Crystal	Case	Functional	Remark	Relative energy (polar phase set to zero) [meV per 8-atom cell]
NbOI2-type monolayer NbOI2	-1% in-plane biaxial strain, no polar off-centering, same unit cell as the polar structure	r2SCAN+rVV10	not checked against measurements	0.94